Computed values

Within DFT-r2SCAN, HfFeNiSi$_2$ (I-4m2, No. 119) (-2.4% uniaxial strain parallel to [001]) is found to have an electronic density of states near the Fermi level (within about 0.2 eV) of 0.538 states/eV per atom, an energy relative to the unstrained structure of 7.017 meV/atom and a uniaxial stress (+ tensile, − compressive) of -6.541 GPa. Experiment gives unstrained MgBi2O6 (trirutile, P42/mnm) a band gap of 1.61 eV. Within DFT-HSE06, trirutile MgBi$_2$O$_6$ (+2% uniaxial strain parallel to [001]) is found to have a theoretical minimum direct band gap of 0.904 eV. Sc$_2$LaSi$_6$ (P6/mmm, No. 191) was studied in DFT-HSE06 (remark: doubtful: it includes the strain energy of another functional's geometry), where its formation energy per atom equals -0.4 eV atom⁻¹. Within DFT-r2SCAN, CsLiSnBr$_4$Cl$_2$ (C2, No. 5) (-1% (001) biaxial strain) is found to have a softest optical mode frequency at q = 0 (negative if unstable) of 28.01 cm-1. CuGaSiSe$_4$ (I-4, No. 82) was studied in mBJ, where its electron effective mass m* equals 0.28 m_e. NaBiTe$_2$ (R-3m, No. 166) was studied in DFT-PBEsol (remark: without LO-TO splitting), where its maximum zone-center phonon frequency (no LO-TO splitting) equals 142 cm-1. Ga$_2$AlPAs$_2$ (P3m1, No. 156) was studied in DFT-PBEsol, where its softest optical mode frequency at q = 0 (negative if unstable) equals 55.13 cm-1. Ta$_2$CrMn$_3$ (R-3m, No. 166) was studied in SevenNet-0 (machine-learned potential), where its formation energy per atom equals -0.3 eV atom⁻¹. ordered Mg$_{0.5}$Zn$_{0.5}$O (P4/mmm, No. 123) (-1.5% uniaxial strain parallel to [110]) was studied in DFT-r2SCAN, where its energy relative to the unstrained structure equals 1.461 meV/atom and its uniaxial stress (+ tensile, − compressive) equals -3.318 GPa. SnGe5Se5Te (P3m1) was studied in DFT-r2SCAN, where its V/N equals 25 A^3/atom. stannite-type Cu$_2$ZnGeTe$_4$ was studied in r²SCAN+SOC (remark: doubtful: it includes the strain energy of another functional's geometry), where its formation energy per atom equals -0.2 eV atom⁻¹. Sr$_2$PtPd (Fm-3m, No. 225) was studied in TPSS, where its electronic density of states near the Fermi level (within about 0.2 eV) equals 0.163 states/eV per atom.